Task: estimate the r2SCAN result for Cd3ZnSe3Te in Cm (+1.5% uniaxial strain along [100]).
Answer: volume 28.9 Å³/atom

Q: What does LDA give for La4SeO in Cm?
A: The density of states within about 0.4 eV of the Fermi level is 1.090 states/eV per atom.

Task: estimate the WC result for Pb2Y5O12 in C2/m (remark: doubtful: it includes the strain energy of another functional's geometry).
Answer: energy of formation -2.61 eV/atom

Q: What does r2SCAN give for Cu4YIn in F-43m?
A: The density is 8.222 g/cm³, the mean distance to the nearest neighbour is 2.678 Å, the lattice constant a is 7.179 Å and the mean distance from the In site to its 16 nearest neighbours is 3.008 Å.

Task: estimate the PBEsol result for CuAl3As2Se2 in P-4m2.
Answer: mean electron mass 0.12 m_e

Q: What does rMS-RPBEl give for Bi4TeSO12 in C222 (remark: doubtful)?
A: The mean electron mass is 0.71 m_e.

Q: What does PET-OMat-S (machine-learned potential) give for Fe3Mn2 in Fmmm (P = 6 GPa) (remark: without LO-TO splitting)?
A: The top optical phonon is 321 cm-1.

Task: estimate the r2SCAN result for lead metatantalate (PbTa2O6) in P4/mmm (+2.25% strain along [001], no Poisson relaxation).
Answer: mean electronic relative permittivity 5.518, long-wavelength refractive index (mean over directions) 2.349 and birefringence (extraordinary less ordinary index) -0.076

Task: estimate the r2SCAN result for Sr2SiGeO6 in P21 (on the lattice of Ba2SiGeO6) (remark: without LO-TO splitting).
Answer: top optical phonon 1006 cm-1

Task: estimate the HSE06 result for φ-AgIn2 in I4/mcm (-3% biaxial strain in the (001) plane).
Answer: density of states within about 0.2 eV of the Fermi level 0.347 states/eV per atom and mean in-plane stress, positive in tension -2.412 GPa

Task: estimate the HISS result for CdLaMg4 in P4/mmm.
Answer: bulk modulus 38 GPa

Task: estimate the HSE06 result for Ga4NAs3 in Pmm2 (lattice fixed to that of Ga4NP3).
Answer: calculated band gap 0.00 eV